Formula & Symmetry & System & Method & Remark & Work function [eV] \\
\hline
(10-10)-oriented Ca3IrAl3Si2 surface & P-62m, no. 189 & d_slab = 5.9 Å & rVV10 & - & 3.43 \\
(101)-oriented ScNi2Cu4 surface & I4/mmm, no. 139 & d_slab = 11.2 Å & PBEsol & - & 4.76 \\
Fe3PtNi2 & - & thin film exposing the (110) face, film thickness ~7 Å, plane indexed on the ordered lattice & r2SCAN & - & 4.76 \\
La2FeCoCGe2 & Cm & (010) surface, 6.0 Å film & PBEsol & - & 3.53 \\
(110)-oriented MgYPt2 surface & P4/mmm, no. 123 & d_slab = 4.9 Å & HSE12+SOC & doubtful & 3.53 \\
(11-20)-oriented La3P2S surface & P-3m1, no. 164 & d_slab = 4.2 Å & r²SCAN+SOC & - & 2.26 \\
InSn2Se4 & I-42d & (110) surface, 3.5 Å film & HSE06 & doubtful & 5.18 \\
(101)-oriented CaLa4Y surface & P4/mmm, no. 123 & d_slab = 10.7 Å & PBEsol & - & 2.96 \\
(001)-oriented MgZrSb surface & I4/mmm, no. 139 & d_slab = 22.1 Å & r2SCAN & - & 3.49 \\
(001)-oriented NiV2S4 surface & C2/m, no. 12 & d_slab = 10.4 Å & PBEsol & - & 5.22 \\
TiSiGe & Fdd2 & (010) surface, 8.6 Å film & LDA & - & 3.99 \\
(100)-oriented Y3Rh surface & Pnma, no. 62 & d_slab = 10.6 Å & r2SCAN & - & 3.13 \\
(0001)-oriented V2Mo2Al3 surface & R-3m, no. 166 & d_slab = 18.4 Å & SCAN+rVV10 & - & 4.47 \\
Y4AlSe2 & Cmcm & (110) surface, 7.6 Å film & HSE06 & - & 3.15 \\
MgSc4AgZn2 & R-3m & (11-20) surface, 11.9 Å film & r2SCAN & - & 3.87 \\
(100)-oriented GdScGe surface & I4/mmm, no. 139 & d_slab = 6.3 Å & HSE06 & - & 3.59 \\